Computed values

Crystal & Symmetry & System & Functional & μ(Sn) in the lowest-energy state [Bohr magnetons] & Defect relaxation volume in the ground state [Å³] & d_min(Sn-Si) in the lowest-energy configuration [Å] & d_min(Sn-Mo) in the lowest-energy configuration [Å] \\
\hline
molybdenum disilicide & I4/mmm & Sn diffusing interstitially & r2SCAN & 0.0 & 28.4 & 2.62 & 2.66 \\